Calculated properties

- cubic BaTiO3, +0.5% uniaxial strain along [110]: PW91+U orientationally averaged effective hole mass (harmonic average) 1.148 m₀, strain energy 0.189 meV per atom, uniaxial tensile stress (negative in compression) 1.330 GPa
- orthorhombic FeCoNi2 (No. 25): DFT (PBEsol) net magnetic moment μ 1.4 Bohr magnetons per atom